First-principles data

Task: estimate the LAK on r2SCAN geometries result for an O atom (bonded to 1 In, 1 Ga and 1 Zn; 2.85 Å from the defect) at an O vacancy holding one H (charge +1; as H on metal; the missing O was bonded to 3 In and 1 Ga; nearest metals In at 2.1 Å, In at 2.2 Å, Ga at 2.3 Å, In at 2.3 Å and Ga at 3.3 Å) in InGaZnO4 in the amorphous phase (remark: such values missed their lab check; a learned potential made the glass).
Answer: ¹⁷O quadrupolar coupling constant C_Q 5.40 MHz

Q: What does HSE06 on r2SCAN geometries give for an O atom (bonded to 3 In; 2.97 Å from the defect) at an O vacancy (charge +2; the missing O was bonded to 2 In and 2 Zn; nearest metals Zn at 1.8 Å, Zn at 2.1 Å, In at 2.3 Å, In at 2.7 Å and Ga at 3.3 Å) in a-In–Ga–Zn–O with cation ratio In:Ga:Zn = 2:1:1 (remark: such values missed their lab check; a learned potential made the glass; includes a lasting rearrangement of the glass)?
A: The ¹⁷O quadrupolar coupling constant C_Q is 5.03 MHz.